Calculated properties

With r2SCAN with half a core hole, we obtain for the O atom (of those within 4 Å) whose 1s level changes most at an O vacancy (charge +2) in low-density amorphous InGaZnO4 (4.75 g/cm³) (remark: such values missed their lab check; a learned potential made the glass; some sites include a lasting rearrangement of the glass) a shift of the centroid of the O K-edge absorption (relative to the same atom without the defect, mean over 15 sites) of -0.11 eV, a shift of the centroid of the O K-edge absorption (relative to the same atom without the defect, lowest of 15 sites) of -0.41 eV, a shift of the centroid of the O K-edge absorption (relative to the same atom without the defect, highest of 15 sites) of 0.35 eV and a scatter (1σ) of the shift of the centroid of the O K-edge absorption (over 15 sites) of 0.21 eV.

With LAK with a full core hole on r2SCAN geometries, we obtain for the O atom (of those within 4 Å) whose 1s level changes most at an O vacancy (charge +2) in amorphous In2O3 (remark: such values missed their lab check; a learned potential made the glass; some sites aren't minima in HSE06; some sites include a lasting rearrangement of the glass) a shift of the centroid of the O K-edge absorption (relative to the same atom without the defect, mean over 16 sites) of -0.11 eV, a shift of the centroid of the O K-edge absorption (relative to the same atom without the defect, lowest of 16 sites) of -0.54 eV, a shift of the centroid of the O K-edge absorption (relative to the same atom without the defect, highest of 16 sites) of 0.30 eV, a scatter (1σ) of the shift of the centroid of the O K-edge absorption (over 16 sites) of 0.24 eV, a shift of the centroid of the O K-edge absorption (relative to the same atom without the defect, mean over the 9 sites where it's bonded to 3 In) of -0.07 eV and a shift of the centroid of the O K-edge absorption (relative to the same atom without the defect, mean over the 7 sites where it's bonded to 4 In) of -0.14 eV.

With LAK with a full core hole on r2SCAN geometries, we obtain for the O atom (of those within 4 Å) whose 1s level changes most at an O vacancy (charge 0) in amorphous In-Ga oxide (In:Ga = 1:1) (remark: such values missed their lab check; a learned potential made the glass; some sites may ionize in a larger cell; some sites aren't minima in HSE06; some sites include a lasting rearrangement of the glass) a shift of the centroid of the O K-edge absorption (relative to the same atom without the defect, mean over 16 sites) of -0.02 eV, a shift of the centroid of the O K-edge absorption (relative to the same atom without the defect, lowest of 16 sites) of -0.37 eV, a shift of the centroid of the O K-edge absorption (relative to the same atom without the defect, highest of 16 sites) of 0.34 eV and a scatter (1σ) of the shift of the centroid of the O K-edge absorption (over 16 sites) of 0.19 eV.